| Formula | Symmetry | Method | Remark | Highest zone-center phonon frequency [cm-1] |
|---|---|---|---|---|
| Ba2PrRuO6 | C2/m, no. 12 | r2SCAN | without LO-TO splitting | 755 |
| BaMn(SeO4)2 | R-3, no. 148 | r2SCAN+U | without LO-TO splitting | 888 |
| hexagonal zinc thioindate | P-3m1, no. 164 | r2SCAN+rVV10 | without LO-TO splitting | 397 |
| NaCdVO4 | Cmcm, no. 63 | r2SCAN | without LO-TO splitting | 900 |
| NiCrTeO6 | P-31c, no. 163 | r2SCAN+U | has imaginary modes; without LO-TO splitting | 704 |
| RbPSeS2 | Immm, no. 71 | r2SCAN+rVV10 | without LO-TO splitting | 655 |
| Ba4BiAsO | Cmcm, no. 63 | r2SCAN+rVV10 | has imaginary modes; without LO-TO splitting | 367 |
| VRh3 | Pm-3m, no. 221 | r2SCAN | without LO-TO splitting | 231 |
| BaCa2V2O8 | R-3, no. 148 | r2SCAN | without LO-TO splitting | 870 |
| AgIrF7 | Pnma, no. 62 | r2SCAN | has imaginary modes; without LO-TO splitting | 709 |
| Rb4K2Fe2O5 | C2/m, no. 12 | r2SCAN+U | without LO-TO splitting | 683 |
| FeTa3S6 | P6322, no. 182 | r2SCAN | without LO-TO splitting | 394 |